Calculated properties

Compound & Symmetry & Case & Functional & Remark & Effective E$_{f}$ of the defect in stoichiometric material at low T [eV] \\
\hline
cubic Al2 Y1 & Fd$\bar{3}$m, no. 227 & Y-on-Al antisite defect ($\mathrm{Y_{Al}}$) & PBEsol + dilute-defect thermodynamics & not checked against measurements & 1.87 \\
tetragonal Al3 Ta1 & I4/mmm, no. 139 & Al-on-Ta antisite defect ($\mathrm{Al_{Ta}}$), Al3Ti-type structure & PBEsol + dilute-defect thermodynamics & not checked against measurements & 2.18 \\
orthorhombic Si1 Y1 & Cmcm, no. 63 & Y-on-Si antisite defect ($\mathrm{Y_{Si}}$) & RPBE + dilute-defect thermodynamics & not checked against measurements & 4.50 \\
orthorhombic Hf1 Si2 & Cmcm, no. 63 & Hf vacancy ($\mathrm{V_{Hf}}$) & PBEsol + dilute-defect thermodynamics & not checked against measurements & 0.82 \\
tetragonal Al2 Cu1 & I4/mcm, no. 140 & Cu-on-Al antisite defect ($\mathrm{Cu_{Al}}$) & PBEsol + dilute-defect thermodynamics & not checked against measurements & 0.67 \\
orthorhombic Ca1 Si1 & Cmcm, no. 63 & Ca-on-Si antisite defect ($\mathrm{Ca_{Si}}$) & PBEsol + dilute-defect thermodynamics & not checked against measurements & 3.53 \\
rhombohedral Ca1 Si2 & R$\bar{3}$m, no. 166 & calcium displaced off-center from the silicon lattice site, Si 6c site with nearest-neighbor Si at 2.38 Å & r2SCAN + dilute-defect thermodynamics & not checked against measurements; a host atom left its site as it relaxed & 4.14 \\
rhombohedral Al5 Mo1 & R$\bar{3}$c, no. 167 & Al vacancy ($\mathrm{V_{Al}}$), Al 18e site & RPBE + dilute-defect thermodynamics & not checked against measurements & 0.81 \\